Calculated properties

According to rev-vdW-DF2//r²SCAN+rVV10, the reaction Mo(CO)6 → Mo(CO)5* + CO at a full inhibitor layer of octylphosphonic acid (bound by OctPO3H2 + OH* → PC8H18O3* + H2O; 4.1 per nm²), less one molecule per cell, on amorphous SiO2 surface with an OH density of 4.1 nm⁻² (1.45 nm² cell) (remark: not checked against measurements; an unconfirmed saddle; one patch of a glass that a learned potential made; the reference layer relaxed to a lower form; the slab has a lower form) has a transition-state energy (relative to the separated reactants) of 1.68 eV, an activation barrier (from the adsorbed state) of 2.11 eV and a shift of the transition-state energy by the inhibitor (inhibited less uninhibited surface, each at its best site) of 1.16 eV.